First-principles data

LAK on r2SCAN geometries predicts that a Zn atom (bonded to 5 O; 3.67 Å from the defect) at an O vacancy (charge +2; the missing O was bonded to 1 In and 3 Zn; nearest metals Zn at 2.4 Å, Zn at 2.5 Å, Zn at 2.7 Å, Zn at 3.1 Å and In at 3.1 Å) in a-In-Zn-O (cation ratio In:Zn = 1:5) (remark: such values missed their lab check; a learned potential made the glass; includes a lasting rearrangement of the glass) has a ⁶⁷Zn NMR quadrupolar coupling parameter C_Q of -20.0 MHz.

r²SCAN gives a Zn atom (bonded to 4 O; 3.39 Å from the defect) at interstitial H (charge -1; as H on metal; nearest metals Zn at 1.6 Å, Zn at 1.7 Å, Ga at 3.3 Å, Zn at 3.4 Å and Zn at 3.5 Å) in a-Ga-Zn-O (cation ratio Ga:Zn = 1:5) (remark: such values missed their lab check; a learned potential made the glass; usually not the lowest form at this charge; includes a lasting rearrangement of the glass) a ⁶⁷Zn NMR quadrupolar coupling parameter C_Q of 17.9 MHz and a η (EFG) of 0.38.